First-principles data

Task: estimate the r²SCAN+rVV10 result for YLa<sub>2</sub>P<sub>3</sub> (space group P-3m1) (remark: metallic, and in good metals electrons carry most of the heat).
Answer: bulk over shear modulus 1.56, longitudinal sound speed 5.57 km/s, transverse sound speed 3.27 km/s, mean sound speed 3.63 km/s, Debye temperature 365 K and minimum lattice thermal conductivity 0.77 W/(m K)

Q: What does r²SCAN+rVV10 give for BaLu2Se4 (space group Pnma)?
A: The bulk over shear modulus is 1.78, the longitudinal sound speed is 3.90 km/s, the transverse sound speed is 2.21 km/s, the mean sound speed is 2.46 km/s, the Debye temperature is 243 K and the minimum lattice thermal conductivity is 0.51 W/(m K).

Task: estimate the r2SCAN meta-GGA result for Y3ScMg4 (space group P4/mmm) (remark: metallic, and in good metals electrons carry most of the heat).
Answer: bulk over shear modulus 1.64, longitudinal sound speed 5.10 km/s, transverse sound speed 2.96 km/s, mean sound speed 3.28 km/s, Debye temperature 327 K and minimum lattice thermal conductivity 0.69 W/(m K)

Task: estimate the r2SCAN meta-GGA result for InYLa<sub>6</sub> (space group P4/mmm) (remark: metallic, and in good metals electrons carry most of the heat).
Answer: bulk over shear modulus 1.56, longitudinal sound speed 2.98 km/s, transverse sound speed 1.75 km/s, mean sound speed 1.94 km/s, Debye temperature 176 K and minimum lattice thermal conductivity 0.34 W/(m K)

Q: What does r²SCAN+rVV10 give for AlInZnSe<sub>4</sub> (space group I-4)?
A: The bulk over shear modulus is 1.85, the longitudinal sound speed is 3.89 km/s, the transverse sound speed is 2.18 km/s, the mean sound speed is 2.43 km/s, the Debye temperature is 247 K and the minimum lattice thermal conductivity is 0.54 W/(m K).

Q: What does r2SCAN meta-GGA give for PdNb<sub>14</sub>Ta (space group Cmmm) (remark: metallic, and in good metals electrons carry most of the heat)?
A: The bulk over shear modulus is 4.43, the longitudinal sound speed is 5.02 km/s, the transverse sound speed is 2.09 km/s, the mean sound speed is 2.36 km/s, the Debye temperature is 270 K and the minimum lattice thermal conductivity is 0.75 W/(m K).

Task: estimate the r2SCAN meta-GGA result for Pd<sub>6</sub>LaCa<sub>5</sub> (space group Cmmm) (remark: metallic, and in good metals electrons carry most of the heat).
Answer: bulk over shear modulus 2.50, longitudinal sound speed 3.93 km/s, transverse sound speed 2.01 km/s, mean sound speed 2.25 km/s, Debye temperature 238 K and minimum lattice thermal conductivity 0.56 W/(m K)

Q: What does r²SCAN+rVV10 give for TeSe5 (space group C2)?
A: The bulk over shear modulus is 1.76, the longitudinal sound speed is 2.70 km/s, the transverse sound speed is 1.53 km/s, the mean sound speed is 1.71 km/s, the Debye temperature is 167 K and the minimum lattice thermal conductivity is 0.35 W/(m K).

Q: What does r2SCAN meta-GGA give for Sc4Al3Si (space group Pmm2) (remark: metallic, and in good metals electrons carry most of the heat)?
A: The bulk over shear modulus is 1.93, the longitudinal sound speed is 6.79 km/s, the transverse sound speed is 3.76 km/s, the mean sound speed is 4.19 km/s, the Debye temperature is 456 K and the minimum lattice thermal conductivity is 1.1 W/(m K).

Task: estimate the r²SCAN+rVV10 result for SnGe<sub>2</sub>F<sub>6</sub> (space group C2/c).
Answer: bulk over shear modulus 2.84, longitudinal sound speed 2.23 km/s, transverse sound speed 1.09 km/s, mean sound speed 1.23 km/s, Debye temperature 145 K and minimum lattice thermal conductivity 0.39 W/(m K)

Q: What does r2SCAN meta-GGA give for AlMg<sub>16</sub>La<sub>2</sub> (space group R3m) (remark: metallic, and in good metals electrons carry most of the heat)?
A: The bulk over shear modulus is 1.19, the longitudinal sound speed is 5.91 km/s, the transverse sound speed is 3.72 km/s, the mean sound speed is 4.10 km/s, the Debye temperature is 421 K and the minimum lattice thermal conductivity is 0.89 W/(m K).

Task: estimate the r2SCAN meta-GGA result for Zn<sub>7</sub>Cu<sub>2</sub>Y<sub>3</sub> (space group R-3m) (remark: metallic, and in good metals electrons carry most of the heat).
Answer: bulk over shear modulus 2.11, longitudinal sound speed 4.55 km/s, transverse sound speed 2.46 km/s, mean sound speed 2.74 km/s, Debye temperature 316 K and minimum lattice thermal conductivity 0.79 W/(m K)

Q: What does r2SCAN meta-GGA give for Pd4InAl3 (space group R3) (remark: metallic, and in good metals electrons carry most of the heat)?
A: The bulk over shear modulus is 2.66, the longitudinal sound speed is 5.22 km/s, the transverse sound speed is 2.61 km/s, the mean sound speed is 2.93 km/s, the Debye temperature is 351 K and the minimum lattice thermal conductivity is 0.94 W/(m K).

Task: estimate the r2SCAN meta-GGA result for Mg<sub>2</sub>CaS<sub>3</sub> (space group P-3m1).
Answer: bulk over shear modulus 1.49, longitudinal sound speed 7.22 km/s, transverse sound speed 4.30 km/s, mean sound speed 4.76 km/s, Debye temperature 527 K and minimum lattice thermal conductivity 1.2 W/(m K)

Q: What does r2SCAN meta-GGA give for LaY3Cu4 (space group P4/mmm) (remark: metallic, and in good metals electrons carry most of the heat)?
A: The bulk over shear modulus is 2.19, the longitudinal sound speed is 4.20 km/s, the transverse sound speed is 2.23 km/s, the mean sound speed is 2.50 km/s, the Debye temperature is 267 K and the minimum lattice thermal conductivity is 0.62 W/(m K).

Task: estimate the r²SCAN+rVV10 result for Bi2AsS2 (space group C2/m).
Answer: bulk over shear modulus 1.69, longitudinal sound speed 3.09 km/s, transverse sound speed 1.78 km/s, mean sound speed 1.97 km/s, Debye temperature 199 K and minimum lattice thermal conductivity 0.42 W/(m K)